tin vanadium sulfide SnV2S6 (space group C2/m), AFM, alternating (010) planes by DFT (LDA) -> largest local spin magnetic moment μ_spin 0.001 μB
Cu6SiO8 (space group F-43m) by DFT-HSE06 -> largest local spin magnetic moment μ_spin 0.674 μB
YVNO (space group P4/mmm) by mTASK -> largest local spin magnetic moment μ_spin 2.663 μB
Au2Co2TeO6 (space group C2/m), on the lattice of Ag2Co2TeO6 by OFR2 -> largest local spin magnetic moment μ_spin 2.586 μB
silver ferrite (space group P6_3/mmc), parallel spin alignment by DFT-r2SCAN -> largest local spin magnetic moment μ_spin 3.840 μB
calcium indium vanadium fluoride CaInVF6 (space group P312) by DFT-r2SCAN -> largest local spin magnetic moment μ_spin 1.856 μB
C14H8Fe2N6O4S4 (space group P-1), at 2 GPa by DD-RSH-CAM -> largest local spin magnetic moment μ_spin 3.716 μB
manganese zinc sulfide MnZnS2 (space group P3m1), ferromagnetic order by DFT-HSE06 -> largest local spin magnetic moment μ_spin 4.491 μB